Simulation summary

crystal; system; theory; remark; result
amorphous oxide with a metal composition of In:Ga:Zn = 2:1:3; "Ga atom (with a share of the trapped electrons; neighbours O at 1.85, 1.95 and 1.98 Å; nearest metal In at 2.66 Å; 2.41 Å from the defect) at interstitial H (charge -1; as a hydroxyl; nearest metals Zn at 2.4 Å, Ga at 2.4 Å, In at 2.6 Å, In at 2.8 Å and Zn at 3.0 Å)"; LAK on r2SCAN geometries; "such values missed their lab check; a learned potential made the glass; metals trap two of the electrons, and in HSE06 such forms are almost never as stable as charge +1"; "quadrupole coupling C_Q of ⁷¹Ga 26.5 MHz; field-gradient asymmetry η 0.77"
α-cristobalite SiO2(101) with a single-silanol density of 4.9 nm⁻²; band of the O-H stretch of weakly hydrogen-bonded OH bonded to Si (one mode per cell) at the reacting site before the step O-MoOCl3* + H2S → O-MoOCl2(SH)* + HCl (earlier: MoOCl4 binds at O-H and loses Cl as HCl), cell area 1.6 nm²; PBEsol; -; mean length of the stretching bonds 0.974 Å
HCOO(ads) on Ru(0001) with an initial acetylacetonate coverage of 2.5 per nm²; 1.59 nm² cell, acac: acetylacetonate; rev-vdW-DF2; this method missed its lab check on clean surfaces; formation energy (against H2O(g), CH4(g) and H2(g)) 0.62 eV
SiF2CH3(ads) → SiFCH3(ads) + F(ads) on Si-terminated tetragonal WSi2(112); -; harmonic transition-state theory on optB88-vdW//rev-vdW-DF2; "the same calculation in rev-vdW-DF2 missed its lab check on barriers; the surface itself rearranges; the barrier may be far too high, as the top wasn't joined to the reactant; no saddle, as the path falls straight to the products"; "log10 of the forward rate constant in s⁻¹ (200 °C) 7.2; log10 of the forward rate constant in s⁻¹ (300 °C) 8.0; log10 of the forward rate constant in s⁻¹ (400 °C) 8.6; log10 of the backward rate constant in s⁻¹ (300 °C, per site at unit coverages) 7.4"